Simulation summary

The (0 1 0) surface plane of monoclinic ordered In₀.₂₅Al₀.₇₅P (Cm) (3.9 Å thick layer) was studied in r2SCAN+D4, where its calculated minimum direct energy gap equals 2.654 eV.

Within N12-SX, the (0 0 1) surface plane of monoclinic ordered PbS₀.₇₅Se₀.₂₅ (P2₁/m) (11.9 Å thick layer) is found to have a calculated minimum direct energy gap of 1.939 eV.

Within DFT-r2SCAN, the (112̄0) surface plane of rhombohedral Rb₂K₂CdP₂ (R3̄m) (14.5 Å thick layer) is found to have a calculated minimum direct energy gap of 0.720 eV.

trigonal Rb₂LiAlF₆ (P3̄m1) was studied in DFT-PBEsol, where its calculated minimum direct energy gap equals 7.032 eV.

trigonal hafnium tungstate (P3̄m1) was studied in DFT (LDA), where its calculated minimum direct energy gap equals 3.623 eV.

Within DFT (LDA), a nanosheet of monoclinic PbGeI₄ (C2/m) (thickness of 3 layers) is found to have a calculated minimum direct energy gap of 2.098 eV.

Within DFT-HSE06, the (101̄1) surface plane of trigonal tricalcium dinitride (P3̄m1) (14.8 Å thick layer) is found to have a calculated minimum direct energy gap of 1.744 eV. In experiments on bulk Ca3N2 (α, anti-bixbyite, Ia-3), the band gap is 1.55 eV.

Within DFT-r2SCAN, the (112̄0) surface plane of rhombohedral ordered Mg₀.₈Zn₀.₂Se (R3m) (4.1 Å thick layer) is found to have a calculated minimum direct energy gap of 3.334 eV.

The (112̄0) surface plane of rhombohedral barium fluosilicate (R3̄m) (3.6 Å thick layer) was studied in DFT-PBEsol, where its calculated minimum direct energy gap equals 6.681 eV.

A nanosheet of monoclinic Ge₂ZrF₈ (C2/m) (thickness of 3 layers) was studied in vdW-DF3-opt2, where its calculated minimum direct energy gap equals 4.548 eV.

rhombohedral Zn₅SSe₃Te (R3m) was studied in HSE12, where its calculated minimum direct energy gap equals 1.601 eV.

The (1 0 0) surface plane of orthorhombic Cd₂Zn₃S₃Se₂ (Imm2) (4.0 Å thick layer) was studied in HSEsol+SOC, where its calculated minimum direct energy gap equals 3.175 eV.

Hg3ZrSe2Br6 (P21/c) was studied in mBEEF, where its calculated minimum direct energy gap equals 2.433 eV.

Within DFT-HSE06, the (1 0 0) surface plane of orthorhombic ordered ZnS₀.₂Te₀.₈ (Imm2) (8.4 Å thick layer) is found to have a calculated minimum direct energy gap of 2.802 eV.

The (100) surface of GaAl2As3 (Cmc21) (12.0 Å film) was studied in DFT-HSE06, where its calculated minimum direct energy gap equals 2.371 eV.

Within HSEsol, celestine (strontium sulphate) (Pnma) is found to have a calculated minimum direct energy gap of 7.949 eV.